Simulation summary

## Ti6PtTe2 in P-62m
PET-MAD-S 1.6 (machine-learned potential) results
remark: without LO-TO splitting
highest optical phonon frequency at Γ: 310 1/cm

## Hf₅Mn₄Ru in P4/mmm
PBEsol results
remark: without LO-TO splitting
highest optical phonon frequency at Γ: 229 1/cm

## Ti3SiC in Pnma
PBEsol results
remark: without LO-TO splitting
highest optical phonon frequency at Γ: 667 1/cm

## BaSrPdGa in R3m
MACE-MPA-0 (machine-learned potential) results
remark: without LO-TO splitting
highest optical phonon frequency at Γ: 157 1/cm

## MgLaCuGa₂ in I4̄m2
PET-OMAD-S (machine-learned potential) results
remark: without LO-TO splitting
highest optical phonon frequency at Γ: 267 1/cm

## NbV₂W₃Mo₆ in Cmmm
PET-OMAD-S (machine-learned potential) results
remark: without LO-TO splitting
highest optical phonon frequency at Γ: 260 1/cm

## Mn₈Co in I4/mmm
PBEsol results
remark: not the ground state; doubtful; without LO-TO splitting
highest optical phonon frequency at Γ: 277 1/cm

## HfTiTa₂Ge₂ in I4mm
PET-OMat-S (machine-learned potential) results
remark: without LO-TO splitting
highest optical phonon frequency at Γ: 237 1/cm

## MoCo3Ni4 in I4/mmm
PBEsol results
remark: without LO-TO splitting
highest optical phonon frequency at Γ: 272 1/cm

## MgAu₂Bi in P4/mmm
PBEsol results
remark: without LO-TO splitting
highest optical phonon frequency at Γ: 220 1/cm

## PtNi2Cu5 in I4/mmm
r2SCAN results
remark: without LO-TO splitting
highest optical phonon frequency at Γ: 268 1/cm

## Ta2RuAl3 in P63/mmc
SevenNet-0 (machine-learned potential) results
remark: without LO-TO splitting
highest optical phonon frequency at Γ: 475 1/cm

## Y3RhAl3Sn2 in P-62m
PBEsol results
remark: without LO-TO splitting
highest optical phonon frequency at Γ: 336 1/cm

## Zr₂Ta₃Ir in P6₃/mmc
MACE-MPA-0 (machine-learned potential) results
remark: without LO-TO splitting
highest optical phonon frequency at Γ: 126 1/cm

## Ta₄Mo in R3̄m
PET-MAD-S 1.6 (machine-learned potential) results
remark: without LO-TO splitting
highest optical phonon frequency at Γ: 183 1/cm

## Ba4TeI4 in C2/m
MACE-MPA-0 (machine-learned potential) results
remark: without LO-TO splitting
highest optical phonon frequency at Γ: 112 1/cm

## YAlCO in P63mc
MACE-MPA-0 (machine-learned potential) results
remark: without LO-TO splitting
highest optical phonon frequency at Γ: 659 1/cm

## Cs₂BaCd₂O₄ in C2/m
LDA results
remark: without LO-TO splitting
highest optical phonon frequency at Γ: 499 1/cm

## Ti₄AlGeN₂ in P6̄m2
PBEsol results
remark: without LO-TO splitting
highest optical phonon frequency at Γ: 609 1/cm

## AgZn₄ in C2/m
PBEsol results
remark: without LO-TO splitting
highest optical phonon frequency at Γ: 182 1/cm

## Pt₂Pd₃Zn₂ in C2/m
MACE-MPA-0 (machine-learned potential) results
remark: without LO-TO splitting
highest optical phonon frequency at Γ: 179 1/cm

## Ni7Al in I4/mmm
PBEsol results
remark: without LO-TO splitting
highest optical phonon frequency at Γ: 344 1/cm

## Ag₃SiTe₄ in I4̄2m
PBEsol results
remark: without LO-TO splitting
highest optical phonon frequency at Γ: 325 1/cm

## Mn₂CrCGe in I4/mcm
SevenNet-l3i5 (machine-learned potential) results
remark: without LO-TO splitting
highest optical phonon frequency at Γ: 838 1/cm

## Ti6RhCu in I4/mmm
PBEsol results
remark: without LO-TO splitting
highest optical phonon frequency at Γ: 301 1/cm

## BaMg5Pt2 in Immm
PBEsol results
remark: without LO-TO splitting
highest optical phonon frequency at Γ: 332 1/cm

## MgCdZnSe₃ in Imm2
PBEsol results
remark: without LO-TO splitting
highest optical phonon frequency at Γ: 305 1/cm

## Zr₄CoGa in P4/mcc
PET-OMat-S (machine-learned potential) results
remark: without LO-TO splitting
highest optical phonon frequency at Γ: 212 1/cm

## Cd2Zn2Se3Te in R3m
PBEsol results
remark: without LO-TO splitting
highest optical phonon frequency at Γ: 224 1/cm

## ScBiSe in P4/nmm
PBEsol results
remark: without LO-TO splitting
highest optical phonon frequency at Γ: 238 1/cm

## Nb₂RhCo in P4/mmm
PET-OMat-S (machine-learned potential) results
remark: without LO-TO splitting
highest optical phonon frequency at Γ: 207 1/cm

## SrMg₄Ga₂ in Cmmm
PET-OMAD-S (machine-learned potential) results
remark: without LO-TO splitting
highest optical phonon frequency at Γ: 252 1/cm